First-principles data

r2SCAN+rVV10 run on antipolar o-ZrO₂ (010) film (Pbca, freestanding, 6 cation layers thick), indexing cell 10.1 × 5.3 × 5.1 Å, biaxial strain: +1.5%, adsorbates: none (remark: not checked against measurements; the k-mesh can miss a band edge) finished: ionisation potential averaged over the two faces = 8.11 eV, EA (average of both surfaces) = 4.49 eV, computed energy gap (counting any surface states) = 3.63 eV
r2SCAN run on a-In₂O₃, O atom (bonded to 4 In at 2.09 to 2.23 Å), quenched, defect-free, sample ID 3 (remark: such values missed their lab check; a learned potential made the glass) finished: C_Q(¹⁷O) = -1.69 MHz, electric field gradient asymmetry parameter = 0.52